First-principles data

We ran r²SCAN+rVV10 on GaAl₃Sb₄ (space group P4̄3m, #215) (T = 300 K) and found that its frequency below which heat is carried (50%) is 39 cm-1 and its frequency below which heat is carried (90%) is 87 cm-1.
When RbCdPO₄ (space group P2₁/m, #11) (T = 300 K) is calculated with r2SCAN, the frequency below which heat is carried (50%) is 38 cm-1 and the frequency below which heat is carried (90%) is 135 cm-1.
We ran r2SCAN on rutile SnO2 (space group P42/mnm) (at 300 K) and found that its frequency below which heat is carried (50%) is 104 cm-1 and its frequency below which heat is carried (90%) is 232 cm-1.
We ran r2SCAN on pyrite-type platinum diarsenide (T = 600 K) and found that its frequency below which heat is carried (50%) is 65 cm-1 and its frequency below which heat is carried (90%) is 126 cm-1.
We ran r²SCAN+U on Ag2FeGaO4 (space group P-3m1) (at 300 K) and found that its frequency below which heat is carried (50%) is 85 cm-1 and its frequency below which heat is carried (90%) is 217 cm-1.
We ran r²SCAN+U on BaMnO₂Br (space group Cmcm, #63) (T = 600 K) and found that its frequency below which heat is carried (50%) is 85 cm-1 and its frequency below which heat is carried (90%) is 357 cm-1.
We ran r2SCAN on Hf₃Ni₄Sb₂As₂ (space group I4̄2m, #121) (T = 600 K) and found that its frequency below which heat is carried (50%) is 50 cm-1 and its frequency below which heat is carried (90%) is 111 cm-1.
When Ba₃Fe₂WO₉ (space group P3̄m1, #164) (T = 300 K) is calculated with r²SCAN+U, the frequency below which heat is carried (50%) is 64 cm-1 and the frequency below which heat is carried (90%) is 280 cm-1.
We ran r2SCAN on ErTaO4 (space group C2/c) (at 300 K) and found that its frequency below which heat is carried (50%) is 66 cm-1 and its frequency below which heat is carried (90%) is 289 cm-1.
When MgZn₂O₃ (space group Imm2, #44) (T = 600 K) is calculated with r2SCAN, the frequency below which heat is carried (50%) is 78 cm-1 and the frequency below which heat is carried (90%) is 187 cm-1.
We ran r2SCAN on Ba₃HfF₁₀ (space group Cmcm, #63) (T = 300 K) and found that its frequency below which heat is carried (50%) is 48 cm-1 and its frequency below which heat is carried (90%) is 345 cm-1.
We ran r²SCAN+rVV10 on diindium pentatelluride (space group I4/m, #87) (T = 600 K) and found that its frequency below which heat is carried (50%) is 27 cm-1 and its frequency below which heat is carried (90%) is 64 cm-1.